Formula & System & Theory & Remark & Log10 of the equilibrium fractional coverage by the intact molecule, ignoring reactions (250 °C) \\
\hline
clean W(110) & (cyclopentadienyl)trimethoxohafnium adsorbed on a full inhibitor layer of aniline (bound by aniline → C6H6N* + ½ H2; 2.7 per nm²), 1.48 nm² supercell, gas pressure 10 Pa & transition-state theory on optB88-vdW//r2SCAN+rVV10 & not checked against measurements; with estimated vibrations & -5.4 \\
bare amorphous HfO2 & MoF6 adsorbed, 1.19 nm² cell, gas at 10 Pa & transition-state theory on optB88-vdW//r2SCAN+rVV10 & not checked against measurements; a lower, reacted state exists; includes a rearrangement of the surface; one patch of a glass that a learned potential made & 0.0 \\
clean Cu(111) & (2,4-dimethylpentadienyl)(ethylcyclopentadienyl)ruthenium adsorbed on a full inhibitor layer of 3-hexyne (bound by hexyne → C6H9* + ½ H2; 2.7 per nm²), less one molecule per cell,, 1.48 nm² supercell, gas pressure 10 Pa & transition-state theory on optB88-vdW//r2SCAN+rVV10 & not checked against measurements; with estimated vibrations & -5.1 \\
clean Mo(110) & tricarbonyl(trimethylenemethane)ruthenium adsorbed on a full inhibitor layer of acetic acid (bound by AcOH → C2H3O* + O* + ½ H2; 3.9 per nm²), less one molecule per cell,, 1.54 nm² supercell, gas pressure 10 Pa & transition-state theory on r2SCAN+rVV10 & not checked against measurements; it binds more strongly between the inhibitors; rates may be too high at low temperature; with estimated vibrations & -7.8 \\
bare TiN(100) & tricarbonyl(trimethylenemethane)ruthenium adsorbed on a full inhibitor layer of octylphosphonic acid (bound by OctPO3H2 → PC8H18O3* + ½ H2; 5.0 per nm²), 1.78 nm² cell, gas at 10 Pa & transition-state theory on optB88-vdW//r2SCAN+rVV10 & not checked against measurements; with estimated vibrations & -9.3 \\
a-SiO₂ with an OH site density of 4.1 sites/nm² & dicarbonyl(methylcyclopentadienyl)(nitrosyl)molybdenum adsorbed on a full inhibitor layer of bis(dimethylamino)dimethylsilane (bound by SiMe2(NMe2)2 + H* → SiC4H12N* + C2H7N; 2.1 per nm²), less one molecule per cell,, 1.45 nm² supercell, gas pressure 10 Pa & transition-state theory on rev-vdW-DF2//r2SCAN+rVV10 & not checked against measurements; one patch of a glass that a learned potential made; the reference layer relaxed to a lower form; the slab has a lower form; with estimated vibrations & -8.5 \\
clean Ru(0001) & tricarbonyl(trimethylenemethane)ruthenium adsorbed on a full inhibitor layer of benzenethiol (bound by PhSH → C6H5S* + ½ H2; 1.9 per nm²), 1.57 nm² supercell, gas pressure 10 Pa & transition-state theory on rev-vdW-DF2//r2SCAN+rVV10 & not checked against measurements; with estimated vibrations & -9.6 \\
Si(100)-(2×1) surface with one OH and one H per dimer and all OH groups aligned on one side of the row & tetrakis(ethylmethylamido)hafnium adsorbed, 1.18 nm² supercell, gas pressure 10 Pa & transition-state theory on rev-vdW-DF2//r2SCAN+rVV10 & not checked against measurements; crowded by its periodic images & -7.9 \\